Relaxed structures from a DFT study of the reaction Ge2H6(g) → Ge2H5* + H* (dissociative adsorption) at facing atoms of two dimer rows (bare Si and bare Si) on clean Si(001)-2×1

They can include metastable forms, forms that only their symmetry keeps from distorting, and reference structures, such as a clean host or a free molecule. Many lattices were held, and may come from another functional. Learned potentials proposed many of the starting structures, and made any amorphous part.

A slab (2 Ge, 38 H and 112 Si atoms), relaxed in r2SCAN+rVV10 with the first 64 atoms held:
152
Lattice="15.3748 0 0 0 15.3748 0 0 0 27.5" pbc="T T F"
H 1.922 0.789 6
H 5.766 0.789 6
H 9.609 0.789 6
H 13.453 0.789 6
H 1.922 3.055 6
H 5.766 3.055 6
H 9.609 3.055 6
H 13.453 3.055 6
H 1.922 4.633 6
H 5.766 4.633 6
H 9.609 4.633 6
H 13.453 4.633 6
H 1.922 6.899 6
H 5.766 6.899 6
H 9.609 6.899 6
H 13.453 6.899 6
H 1.922 8.476 6
H 5.766 8.476 6
H 9.609 8.476 6
H 13.453 8.476 6
H 1.922 10.742 6
H 5.766 10.742 6
H 9.609 10.742 6
H 13.453 10.742 6
H 1.922 12.32 6
H 5.766 12.32 6
H 9.609 12.32 6
H 13.453 12.32 6
H 1.922 14.586 6
H 5.766 14.586 6
H 9.609 14.586 6
H 13.453 14.586 6
Si 1.922 1.922 6.968
Si 5.766 1.922 6.968
Si 9.609 1.922 6.968
Si 13.453 1.922 6.968
Si 1.922 5.766 6.968
Si 5.766 5.766 6.968
Si 9.609 5.766 6.968
Si 13.453 5.766 6.968
Si 1.922 9.609 6.968
Si 5.766 9.609 6.968
Si 9.609 9.609 6.968
Si 13.453 9.609 6.968
Si 1.922 13.453 6.968
Si 5.766 13.453 6.968
Si 9.609 13.453 6.968
Si 13.453 13.453 6.968
Si 0 1.922 8.327
Si 3.844 1.922 8.327
Si 7.687 1.922 8.327
Si 11.531 1.922 8.327
Si 0 5.766 8.327
Si 3.844 5.766 8.327
Si 7.687 5.766 8.327
Si 11.531 5.766 8.327
Si 0 9.609 8.327
Si 3.844 9.609 8.327
Si 7.687 9.609 8.327
Si 11.531 9.609 8.327
Si 0 13.453 8.327
Si 3.844 13.453 8.327
Si 7.687 13.453 8.327
Si 11.531 13.453 8.327
Si 3.859 0 9.68
Si 7.622 0.002 9.682
Si 11.547 0 9.692
Si 15.315 0.001 9.679
Si 3.89 3.841 9.674
Si 7.665 3.847 9.689
Si 11.604 3.842 9.679
Si 15.37 3.841 9.681
Si 3.845 7.689 9.682
Si 7.617 7.688 9.677
Si 11.567 7.691 9.677
Si 15.322 7.688 9.678
Si 3.891 11.532 9.679
Si 7.662 11.525 9.692
Si 11.592 11.527 9.69
Si 15.366 11.533 9.682
Si 1.895 0 10.934
Si 9.572 0.004 10.948
Si 9.65 3.829 10.936
Si 9.591 7.688 10.909
Si 1.949 3.855 10.954
Si 1.887 7.686 10.954
Si 1.946 11.519 10.955
Si 9.634 11.523 10.957
Si 5.735 0.002 11.136
Si 13.429 0.004 11.142
Si 5.771 3.836 11.123
Si 13.494 3.839 11.13
Si 5.728 7.69 11.127
Si 13.44 7.689 11.136
Si 5.776 11.534 11.134
Si 13.489 11.537 11.134
Si 9.636 5.78 12.226
Si 1.921 1.918 12.256
Si 9.603 1.923 12.287
Si 1.934 5.766 12.282
Si 1.929 9.605 12.28
Si 9.6 9.574 12.277
Si 1.918 13.456 12.256
Si 9.599 13.45 12.276
Si 5.748 1.923 12.544
Si 5.685 5.758 12.512
Si 13.507 5.76 12.528
Si 5.686 9.612 12.534
Si 13.504 9.617 12.536
Si 5.745 13.457 12.542
Si 13.474 13.457 12.547
Si 13.468 1.927 12.551
Si 7.761 5.767 13.64
Si 0.123 1.825 13.801
Si 7.782 1.829 13.792
Si 3.729 2.032 13.799
Si 11.435 2.048 13.804
Si 11.474 5.632 13.757
Si 3.695 5.736 13.816
Si 0.129 5.895 13.824
Si 0.128 9.479 13.826
Si 3.686 9.637 13.817
Si 7.721 9.587 13.758
Si 11.471 9.737 13.776
Si 3.726 13.346 13.798
Si 11.434 13.378 13.784
Si 0.123 13.554 13.804
Si 7.766 13.58 13.805
Si 2.854 0.002 14.53
Si 10.536 0.029 14.528
Si 1.005 3.862 14.523
Si 10.752 7.677 14.532
Si 1.004 11.514 14.523
Si 8.677 11.571 14.535
Si 8.588 3.849 14.7
Si 8.399 7.642 14.904
Si 3.076 7.686 15.002
Si 8.311 0.02 15.247
Si 3.229 3.865 15.223
Si 3.226 11.511 15.218
Si 10.905 11.548 15.218
Si 0.632 0.003 15.253
Si 10.922 3.866 15.271
Si 0.643 7.686 15.312
H 7.746 3.979 16.215
H 3.73 7.687 16.349
Ge 7.705 7.228 17.142
H 6.259 7.668 17.368
Ge 7.729 4.844 17.608
H 6.445 4.273 18.206
H 8.601 7.849 18.215
H 8.97 4.302 18.306

A slab (2 Ge, 38 H and 112 Si atoms), relaxed in r2SCAN+rVV10 with the first 64 atoms held:
152
Lattice="15.3748 0 0 0 15.3748 0 0 0 27.5" pbc="T T F"
H 1.922 0.789 6
H 5.766 0.789 6
H 9.609 0.789 6
H 13.453 0.789 6
H 1.922 3.055 6
H 5.766 3.055 6
H 9.609 3.055 6
H 13.453 3.055 6
H 1.922 4.633 6
H 5.766 4.633 6
H 9.609 4.633 6
H 13.453 4.633 6
H 1.922 6.899 6
H 5.766 6.899 6
H 9.609 6.899 6
H 13.453 6.899 6
H 1.922 8.476 6
H 5.766 8.476 6
H 9.609 8.476 6
H 13.453 8.476 6
H 1.922 10.742 6
H 5.766 10.742 6
H 9.609 10.742 6
H 13.453 10.742 6
H 1.922 12.32 6
H 5.766 12.32 6
H 9.609 12.32 6
H 13.453 12.32 6
H 1.922 14.586 6
H 5.766 14.586 6
H 9.609 14.586 6
H 13.453 14.586 6
Si 1.922 1.922 6.968
Si 5.766 1.922 6.968
Si 9.609 1.922 6.968
Si 13.453 1.922 6.968
Si 1.922 5.766 6.968
Si 5.766 5.766 6.968
Si 9.609 5.766 6.968
Si 13.453 5.766 6.968
Si 1.922 9.609 6.968
Si 5.766 9.609 6.968
Si 9.609 9.609 6.968
Si 13.453 9.609 6.968
Si 1.922 13.453 6.968
Si 5.766 13.453 6.968
Si 9.609 13.453 6.968
Si 13.453 13.453 6.968
Si 0 1.922 8.327
Si 3.844 1.922 8.327
Si 7.687 1.922 8.327
Si 11.531 1.922 8.327
Si 0 5.766 8.327
Si 3.844 5.766 8.327
Si 7.687 5.766 8.327
Si 11.531 5.766 8.327
Si 0 9.609 8.327
Si 3.844 9.609 8.327
Si 7.687 9.609 8.327
Si 11.531 9.609 8.327
Si 0 13.453 8.327
Si 3.844 13.453 8.327
Si 7.687 13.453 8.327
Si 11.531 13.453 8.327
Si 3.868 0.003 9.686
Si 7.638 0 9.679
Si 15.319 -0.001 9.683
Si 3.894 3.844 9.684
Si 7.656 3.843 9.687
Si 11.57 3.843 9.682
Si 15.344 3.842 9.684
Si 3.882 7.685 9.675
Si 7.651 7.687 9.676
Si 11.573 7.687 9.679
Si 15.335 7.69 9.686
Si 3.876 11.529 9.686
Si 7.661 11.533 9.682
Si 11.582 11.534 9.677
Si 15.332 11.531 9.679
Si 11.554 15.373 9.692
Si 1.902 0.004 10.942
Si 1.935 3.84 10.941
Si 1.928 7.688 10.938
Si 9.609 7.686 10.931
Si 1.911 11.526 10.944
Si 9.626 11.545 10.934
Si 9.584 15.37 10.949
Si 9.614 3.844 10.952
Si 5.754 0.008 11.134
Si 5.779 3.845 11.148
Si 13.458 3.84 11.131
Si 5.766 7.678 11.123
Si 13.453 7.695 11.141
Si 5.77 11.532 11.127
Si 13.458 11.532 11.142
Si 13.437 15.363 11.151
Si 9.696 9.615 12.225
Si 1.921 1.923 12.283
Si 9.605 1.918 12.271
Si 1.98 5.766 12.252
Si 9.66 5.774 12.266
Si 1.919 9.603 12.28
Si 1.862 13.453 12.255
Si 9.617 13.453 12.28
Si 13.451 1.921 12.544
Si 13.403 5.763 12.528
Si 5.757 9.603 12.519
Si 5.801 13.454 12.529
Si 5.773 1.92 12.559
Si 5.737 5.774 12.554
Si 13.429 9.614 12.554
Si 13.465 13.443 12.567
Si 0.077 5.757 13.728
Si 7.831 9.612 13.684
Si 3.758 13.463 13.741
Si 0.095 1.815 13.817
Si 7.799 1.8 13.819
Si 3.747 2.039 13.817
Si 11.425 2.006 13.796
Si 3.713 5.767 13.823
Si 7.788 5.779 13.772
Si 11.399 5.78 13.827
Si 3.749 9.497 13.807
Si 11.406 9.615 13.815
Si 0.083 9.719 13.806
Si 11.436 13.319 13.814
Si 0.125 13.451 13.822
Si 7.817 13.546 13.809
Si 2.775 0.047 14.529
Si 1.07 3.808 14.527
Si 8.752 3.8 14.537
Si 1.04 7.722 14.514
Si 2.781 11.497 14.512
Si 10.553 15.345 14.535
Si 8.822 7.705 14.632
Si 8.717 11.55 14.658
Si 3.278 3.886 15.231
Si 10.958 3.867 15.196
Si 3.246 7.652 15.211
Si 11.075 7.702 15.214
Si 0.583 11.562 15.212
Si 0.572 15.338 15.221
Si 11 11.48 15.266
Si 8.327 15.358 15.261
H 5.551 11.256 16.085
H 8.01 11.398 16.378
H 8.094 7.942 16.455
H 5.607 7.757 16.71
Ge 6.667 10.836 17.039
Ge 6.845 8.439 17.29
H 6.577 11.587 18.366
H 7.121 8.055 18.74

A slab (2 Ge, 38 H and 112 Si atoms), relaxed in r2SCAN+rVV10 with the first 64 atoms held:
152
Lattice="15.3748 0 0 0 15.3748 0 0 0 27.5" pbc="T T F"
H 1.922 0.789 6
H 5.766 0.789 6
H 9.609 0.789 6
H 13.453 0.789 6
H 1.922 3.055 6
H 5.766 3.055 6
H 9.609 3.055 6
H 13.453 3.055 6
H 1.922 4.633 6
H 5.766 4.633 6
H 9.609 4.633 6
H 13.453 4.633 6
H 1.922 6.899 6
H 5.766 6.899 6
H 9.609 6.899 6
H 13.453 6.899 6
H 1.922 8.476 6
H 5.766 8.476 6
H 9.609 8.476 6
H 13.453 8.476 6
H 1.922 10.742 6
H 5.766 10.742 6
H 9.609 10.742 6
H 13.453 10.742 6
H 1.922 12.32 6
H 5.766 12.32 6
H 9.609 12.32 6
H 13.453 12.32 6
H 1.922 14.586 6
H 5.766 14.586 6
H 9.609 14.586 6
H 13.453 14.586 6
Si 1.922 1.922 6.968
Si 5.766 1.922 6.968
Si 9.609 1.922 6.968
Si 13.453 1.922 6.968
Si 1.922 5.766 6.968
Si 5.766 5.766 6.968
Si 9.609 5.766 6.968
Si 13.453 5.766 6.968
Si 1.922 9.609 6.968
Si 5.766 9.609 6.968
Si 9.609 9.609 6.968
Si 13.453 9.609 6.968
Si 1.922 13.453 6.968
Si 5.766 13.453 6.968
Si 9.609 13.453 6.968
Si 13.453 13.453 6.968
Si 0 1.922 8.327
Si 3.844 1.922 8.327
Si 7.687 1.922 8.327
Si 11.531 1.922 8.327
Si 0 5.766 8.327
Si 3.844 5.766 8.327
Si 7.687 5.766 8.327
Si 11.531 5.766 8.327
Si 0 9.609 8.327
Si 3.844 9.609 8.327
Si 7.687 9.609 8.327
Si 11.531 9.609 8.327
Si 0 13.453 8.327
Si 3.844 13.453 8.327
Si 7.687 13.453 8.327
Si 11.531 13.453 8.327
Si 3.863 0.001 9.694
Si 7.629 0.001 9.682
Si 11.544 0 9.69
Si 15.313 0 9.681
Si 3.897 3.842 9.681
Si 7.664 3.841 9.681
Si 11.584 3.84 9.677
Si 15.348 3.841 9.68
Si 3.878 7.688 9.68
Si 7.644 7.687 9.678
Si 11.564 7.691 9.674
Si 15.332 7.688 9.68
Si 3.897 11.532 9.684
Si 7.662 11.532 9.685
Si 11.573 11.532 9.686
Si 15.344 11.534 9.682
Si 1.887 0 10.947
Si 1.937 3.836 10.937
Si 9.629 3.832 10.934
Si 1.917 7.687 10.939
Si 9.604 7.689 10.93
Si 1.934 11.538 10.938
Si 9.577 0.006 10.952
Si 9.617 11.531 10.955
Si 5.75 0.003 11.148
Si 13.429 0 11.14
Si 5.785 3.839 11.135
Si 13.47 3.84 11.13
Si 5.762 7.688 11.133
Si 13.447 7.69 11.126
Si 5.787 11.531 11.144
Si 13.464 11.535 11.136
Si 9.697 5.761 12.225
Si 1.924 1.922 12.274
Si 9.614 1.926 12.281
Si 1.986 5.76 12.255
Si 1.983 9.613 12.255
Si 9.664 9.6 12.267
Si 1.926 13.453 12.275
Si 9.607 13.458 12.275
Si 13.449 1.923 12.545
Si 5.75 5.764 12.534
Si 13.409 5.766 12.521
Si 5.746 9.604 12.548
Si 13.408 9.61 12.532
Si 13.457 13.454 12.549
Si 5.787 1.928 12.558
Si 5.78 13.454 12.554
Si 0.08 5.754 13.734
Si 7.835 5.758 13.686
Si 0.083 9.627 13.741
Si 0.099 1.802 13.81
Si 7.818 1.836 13.822
Si 3.753 2.019 13.797
Si 11.434 2.052 13.81
Si 3.733 5.751 13.818
Si 11.41 5.765 13.811
Si 3.726 9.625 13.819
Si 7.794 9.591 13.772
Si 11.404 9.586 13.827
Si 3.752 13.348 13.801
Si 11.43 13.366 13.797
Si 0.107 13.565 13.817
Si 7.801 13.574 13.824
Si 10.554 0.025 14.535
Si 1.054 3.795 14.518
Si 1.126 7.688 14.492
Si 1.08 11.578 14.53
Si 8.752 11.572 14.538
Si 2.866 15.371 14.532
Si 8.739 3.829 14.663
Si 8.817 7.664 14.651
Si 3.312 7.687 15.146
Si 3.259 3.864 15.208
Si 11.085 7.67 15.222
Si 3.287 11.505 15.23
Si 10.96 11.503 15.191
Si 0.641 0 15.259
Si 8.332 0.017 15.266
Si 11.029 3.896 15.263
H 8.121 4.017 16.393
H 5.643 7.49 16.445
H 8.15 7.472 16.41
H 5.641 3.942 16.635
Ge 6.864 6.96 17.2
Ge 6.895 4.544 17.269
H 7.005 7.576 18.591
H 7.187 3.988 18.66

A slab (2 Ge, 38 H and 112 Si atoms), relaxed in r2SCAN+rVV10 with the first 64 atoms held:
152
Lattice="15.3748 0 0 0 15.3748 0 0 0 27.5" pbc="T T F"
H 1.922 0.789 6
H 5.766 0.789 6
H 9.609 0.789 6
H 13.453 0.789 6
H 1.922 3.055 6
H 5.766 3.055 6
H 9.609 3.055 6
H 13.453 3.055 6
H 1.922 4.633 6
H 5.766 4.633 6
H 9.609 4.633 6
H 13.453 4.633 6
H 1.922 6.899 6
H 5.766 6.899 6
H 9.609 6.899 6
H 13.453 6.899 6
H 1.922 8.476 6
H 5.766 8.476 6
H 9.609 8.476 6
H 13.453 8.476 6
H 1.922 10.742 6
H 5.766 10.742 6
H 9.609 10.742 6
H 13.453 10.742 6
H 1.922 12.32 6
H 5.766 12.32 6
H 9.609 12.32 6
H 13.453 12.32 6
H 1.922 14.586 6
H 5.766 14.586 6
H 9.609 14.586 6
H 13.453 14.586 6
Si 1.922 1.922 6.968
Si 5.766 1.922 6.968
Si 9.609 1.922 6.968
Si 13.453 1.922 6.968
Si 1.922 5.766 6.968
Si 5.766 5.766 6.968
Si 9.609 5.766 6.968
Si 13.453 5.766 6.968
Si 1.922 9.609 6.968
Si 5.766 9.609 6.968
Si 9.609 9.609 6.968
Si 13.453 9.609 6.968
Si 1.922 13.453 6.968
Si 5.766 13.453 6.968
Si 9.609 13.453 6.968
Si 13.453 13.453 6.968
Si 0 1.922 8.327
Si 3.844 1.922 8.327
Si 7.687 1.922 8.327
Si 11.531 1.922 8.327
Si 0 5.766 8.327
Si 3.844 5.766 8.327
Si 7.687 5.766 8.327
Si 11.531 5.766 8.327
Si 0 9.609 8.327
Si 3.844 9.609 8.327
Si 7.687 9.609 8.327
Si 11.531 9.609 8.327
Si 0 13.453 8.327
Si 3.844 13.453 8.327
Si 7.687 13.453 8.327
Si 11.531 13.453 8.327
Si 3.863 0 9.688
Si 7.624 0 9.681
Si 11.545 -0.001 9.684
Si 15.311 0 9.679
Si 3.904 3.842 9.679
Si 7.673 3.841 9.684
Si 11.585 3.844 9.687
Si 15.348 3.845 9.686
Si 3.859 7.687 9.683
Si 7.638 7.687 9.677
Si 11.563 7.686 9.675
Si 15.311 7.688 9.68
Si 3.904 11.533 9.676
Si 7.674 11.534 9.682
Si 11.59 11.532 9.684
Si 15.349 11.53 9.686
Si 1.89 -0.001 10.938
Si 1.948 3.841 10.932
Si 1.89 7.687 10.938
Si 9.598 7.683 10.925
Si 1.949 11.532 10.929
Si 9.635 11.537 10.946
Si 9.576 15.373 10.94
Si 9.63 3.839 10.954
Si 5.742 0.001 11.145
Si 5.793 3.833 11.131
Si 13.471 3.853 11.149
Si 5.748 7.686 11.124
Si 13.433 7.688 11.142
Si 5.793 11.542 11.128
Si 13.473 11.522 11.149
Si 13.425 15.373 11.136
Si 9.685 9.602 12.239
Si 1.921 1.923 12.261
Si 9.606 1.913 12.273
Si 1.917 5.761 12.258
Si 9.671 5.772 12.257
Si 1.919 9.614 12.258
Si 1.925 13.449 12.259
Si 9.611 13.457 12.275
Si 13.455 1.92 12.54
Si 5.753 5.763 12.523
Si 5.753 9.612 12.518
Si 13.454 13.452 12.543
Si 5.773 1.922 12.559
Si 13.428 5.775 12.561
Si 13.429 9.602 12.562
Si 5.773 13.453 12.554
Si 7.799 5.771 13.739
Si 7.813 9.605 13.706
Si 0.105 1.816 13.796
Si 7.8 1.799 13.821
Si 3.736 2.033 13.797
Si 11.433 2.017 13.796
Si 3.734 5.656 13.787
Si 11.404 5.804 13.828
Si 0.096 5.87 13.789
Si 0.099 9.503 13.791
Si 11.404 9.582 13.824
Si 3.738 9.725 13.788
Si 3.74 13.348 13.796
Si 11.433 13.35 13.805
Si 0.109 13.554 13.792
Si 7.797 13.573 13.818
Si 2.85 0.003 14.527
Si 0.983 3.847 14.533
Si 8.748 3.799 14.535
Si 2.857 7.691 14.512
Si 0.989 11.525 14.533
Si 8.752 11.573 14.517
Si 10.547 15.372 14.54
Si 8.769 7.692 14.687
Si 10.956 3.882 15.18
Si 0.64 7.686 15.235
Si 10.954 11.489 15.203
Si 0.627 15.372 15.247
Si 3.214 3.848 15.256
Si 11.05 7.694 15.25
Si 3.222 11.532 15.258
Si 8.323 15.371 15.284
H 5.601 7.745 15.774
H 8.031 7.732 16.327
H 6.833 11.225 16.665
Ge 6.561 8.002 16.936
Ge 6.571 10.247 17.808
H 6.449 6.882 17.969
H 5.203 10.504 18.424
H 7.669 10.339 18.859

A slab (2 Ge, 38 H and 112 Si atoms), relaxed in r2SCAN+rVV10 with the first 64 atoms held:
152
Lattice="15.3748 0 0 0 15.3748 0 0 0 27.5" pbc="T T F"
H 1.922 0.789 6
H 5.766 0.789 6
H 9.609 0.789 6
H 13.453 0.789 6
H 1.922 3.055 6
H 5.766 3.055 6
H 9.609 3.055 6
H 13.453 3.055 6
H 1.922 4.633 6
H 5.766 4.633 6
H 9.609 4.633 6
H 13.453 4.633 6
H 1.922 6.899 6
H 5.766 6.899 6
H 9.609 6.899 6
H 13.453 6.899 6
H 1.922 8.476 6
H 5.766 8.476 6
H 9.609 8.476 6
H 13.453 8.476 6
H 1.922 10.742 6
H 5.766 10.742 6
H 9.609 10.742 6
H 13.453 10.742 6
H 1.922 12.32 6
H 5.766 12.32 6
H 9.609 12.32 6
H 13.453 12.32 6
H 1.922 14.586 6
H 5.766 14.586 6
H 9.609 14.586 6
H 13.453 14.586 6
Si 1.922 1.922 6.968
Si 5.766 1.922 6.968
Si 9.609 1.922 6.968
Si 13.453 1.922 6.968
Si 1.922 5.766 6.968
Si 5.766 5.766 6.968
Si 9.609 5.766 6.968
Si 13.453 5.766 6.968
Si 1.922 9.609 6.968
Si 5.766 9.609 6.968
Si 9.609 9.609 6.968
Si 13.453 9.609 6.968
Si 1.922 13.453 6.968
Si 5.766 13.453 6.968
Si 9.609 13.453 6.968
Si 13.453 13.453 6.968
Si 0 1.922 8.327
Si 3.844 1.922 8.327
Si 7.687 1.922 8.327
Si 11.531 1.922 8.327
Si 0 5.766 8.327
Si 3.844 5.766 8.327
Si 7.687 5.766 8.327
Si 11.531 5.766 8.327
Si 0 9.609 8.327
Si 3.844 9.609 8.327
Si 7.687 9.609 8.327
Si 11.531 9.609 8.327
Si 0 13.453 8.327
Si 3.844 13.453 8.327
Si 7.687 13.453 8.327
Si 11.531 13.453 8.327
Si 3.884 0.004 9.689
Si 7.662 0.002 9.687
Si 11.583 -0.001 9.679
Si 15.338 0 9.677
Si 3.883 3.845 9.676
Si 7.638 3.845 9.679
Si 11.558 3.839 9.684
Si 15.335 3.84 9.689
Si 3.901 7.687 9.682
Si 7.662 7.687 9.688
Si 11.584 7.69 9.673
Si 15.352 7.69 9.679
Si 3.864 11.527 9.682
Si 7.636 11.528 9.678
Si 11.554 11.533 9.689
Si 15.315 11.532 9.685
Si 1.917 0.004 10.944
Si 1.929 3.84 10.941
Si 9.593 3.841 10.94
Si 1.941 7.69 10.935
Si 9.636 7.688 10.934
Si 1.9 11.527 10.942
Si 9.586 11.524 10.945
Si 9.63 15.371 10.941
Si 5.776 0.009 11.14
Si 13.441 3.833 11.137
Si 5.757 3.854 11.136
Si 13.469 7.697 11.122
Si 5.748 11.52 11.126
Si 13.464 15.366 11.136
Si 5.782 7.681 11.15
Si 13.432 11.539 11.152
Si 1.985 5.768 12.248
Si 1.923 1.924 12.285
Si 9.61 1.918 12.265
Si 9.614 5.764 12.251
Si 1.916 9.605 12.279
Si 9.605 9.604 12.266
Si 9.608 13.449 12.266
Si 1.86 13.452 12.255
Si 5.769 1.934 12.546
Si 13.448 1.912 12.547
Si 13.416 5.771 12.512
Si 13.435 9.606 12.545
Si 5.792 13.445 12.518
Si 5.756 5.763 12.566
Si 5.772 9.61 12.552
Si 13.466 13.459 12.569
Si 0.083 5.763 13.723
Si 3.756 13.449 13.74
Si 0.095 1.811 13.815
Si 11.422 1.811 13.801
Si 3.751 2.04 13.815
Si 7.793 2.036 13.8
Si 7.818 5.677 13.759
Si 3.72 5.765 13.816
Si 11.414 5.892 13.801
Si 3.745 9.499 13.806
Si 11.414 9.484 13.807
Si 0.083 9.721 13.807
Si 7.809 9.695 13.789
Si 7.796 13.337 13.804
Si 0.125 13.455 13.823
Si 11.424 13.555 13.797
Si 2.79 0.042 14.526
Si 8.664 0.001 14.532
Si 1.06 3.808 14.526
Si 10.549 3.853 14.513
Si 1.043 7.726 14.514
Si 2.774 11.489 14.524
Si 10.541 11.52 14.519
Si 8.6 7.678 14.709
Si 3.268 3.888 15.223
Si 8.327 3.868 15.225
Si 3.249 7.651 15.205
Si 8.32 11.513 15.245
Si 0.57 11.565 15.218
Si 0.585 15.34 15.217
Si 10.887 15.369 15.247
Si 10.931 7.686 15.314
H 5.932 6.292 16.302
H 7.956 7.742 16.327
H 5.312 10.12 16.547
Ge 6.679 7.255 17.213
Ge 5.6 9.323 17.811
H 7.386 6.51 18.344
H 4.313 8.994 18.556
H 6.566 10.082 18.715

A slab (2 Ge, 38 H and 112 Si atoms), relaxed in r2SCAN+rVV10 with the first 64 atoms held:
152
Lattice="15.3748 0 0 0 15.3748 0 0 0 27.5" pbc="T T F"
H 1.922 0.789 6
H 5.766 0.789 6
H 9.609 0.789 6
H 13.453 0.789 6
H 1.922 3.055 6
H 5.766 3.055 6
H 9.609 3.055 6
H 13.453 3.055 6
H 1.922 4.633 6
H 5.766 4.633 6
H 9.609 4.633 6
H 13.453 4.633 6
H 1.922 6.899 6
H 5.766 6.899 6
H 9.609 6.899 6
H 13.453 6.899 6
H 1.922 8.476 6
H 5.766 8.476 6
H 9.609 8.476 6
H 13.453 8.476 6
H 1.922 10.742 6
H 5.766 10.742 6
H 9.609 10.742 6
H 13.453 10.742 6
H 1.922 12.32 6
H 5.766 12.32 6
H 9.609 12.32 6
H 13.453 12.32 6
H 1.922 14.586 6
H 5.766 14.586 6
H 9.609 14.586 6
H 13.453 14.586 6
Si 1.922 1.922 6.968
Si 5.766 1.922 6.968
Si 9.609 1.922 6.968
Si 13.453 1.922 6.968
Si 1.922 5.766 6.968
Si 5.766 5.766 6.968
Si 9.609 5.766 6.968
Si 13.453 5.766 6.968
Si 1.922 9.609 6.968
Si 5.766 9.609 6.968
Si 9.609 9.609 6.968
Si 13.453 9.609 6.968
Si 1.922 13.453 6.968
Si 5.766 13.453 6.968
Si 9.609 13.453 6.968
Si 13.453 13.453 6.968
Si 0 1.922 8.327
Si 3.844 1.922 8.327
Si 7.687 1.922 8.327
Si 11.531 1.922 8.327
Si 0 5.766 8.327
Si 3.844 5.766 8.327
Si 7.687 5.766 8.327
Si 11.531 5.766 8.327
Si 0 9.609 8.327
Si 3.844 9.609 8.327
Si 7.687 9.609 8.327
Si 11.531 9.609 8.327
Si 0 13.453 8.327
Si 3.844 13.453 8.327
Si 7.687 13.453 8.327
Si 11.531 13.453 8.327
Si 11.586 0 9.684
Si 15.35 0.001 9.686
Si 3.863 3.844 9.688
Si 7.646 3.845 9.689
Si 11.554 3.843 9.684
Si 15.308 3.843 9.681
Si 3.901 7.689 9.676
Si 7.667 7.692 9.675
Si 11.589 7.686 9.68
Si 15.348 7.687 9.683
Si 3.865 11.53 9.689
Si 7.629 11.53 9.684
Si 11.547 11.534 9.683
Si 15.314 11.531 9.679
Si 3.902 15.373 9.678
Si 7.667 15.371 9.677
Si 1.949 0.001 10.935
Si 1.889 3.843 10.937
Si 1.946 7.691 10.929
Si 9.628 7.701 10.927
Si 1.893 11.529 10.94
Si 9.583 11.537 10.943
Si 9.625 15.372 10.939
Si 9.6 3.854 10.96
Si 13.473 0.006 11.147
Si 5.753 3.844 11.135
Si 13.427 3.841 11.145
Si 5.789 7.696 11.126
Si 13.474 7.68 11.143
Si 5.745 11.524 11.149
Si 13.427 11.531 11.132
Si 5.791 15.361 11.129
Si 1.92 1.921 12.265
Si 9.664 1.917 12.264
Si 1.912 5.772 12.253
Si 9.665 5.792 12.262
Si 1.925 9.604 12.265
Si 9.624 9.617 12.253
Si 1.924 13.454 12.26
Si 9.612 13.455 12.272
Si 5.75 1.912 12.526
Si 5.755 5.775 12.529
Si 13.447 9.611 12.534
Si 13.454 13.45 12.541
Si 13.435 1.923 12.563
Si 13.425 5.761 12.556
Si 5.78 9.598 12.558
Si 5.773 13.45 12.555
Si 3.738 1.805 13.8
Si 7.781 1.9 13.765
Si 11.409 1.893 13.827
Si 0.1 2.027 13.797
Si 0.09 5.651 13.785
Si 7.799 5.804 13.755
Si 11.405 5.82 13.824
Si 3.725 5.873 13.779
Si 3.743 9.492 13.803
Si 11.433 9.484 13.796
Si 0.098 9.713 13.788
Si 7.836 9.696 13.773
Si 0.107 13.346 13.794
Si 7.797 13.323 13.82
Si 11.432 13.544 13.799
Si 3.739 13.555 13.794
Si 0.989 0 14.531
Si 2.857 3.839 14.517
Si 8.806 3.848 14.525
Si 0.959 7.678 14.52
Si 2.857 11.524 14.526
Si 10.551 11.51 14.518
Si 8.765 15.31 14.539
Si 8.719 7.738 14.723
Si 10.999 3.855 15.113
Si 10.969 0.009 15.233
Si 0.638 3.845 15.246
Si 3.185 7.674 15.249
Si 0.634 11.526 15.244
Si 8.327 11.497 15.245
Si 11.031 7.672 15.296
Si 3.216 15.365 15.257
H 5.506 5.031 15.995
H 5.878 8.801 16.228
H 8.115 7.738 16.372
Ge 6.675 7.859 17.117
Ge 5.915 5.59 17.353
H 7.086 4.786 17.911
H 4.737 5.562 18.318
H 7.091 8.536 18.422
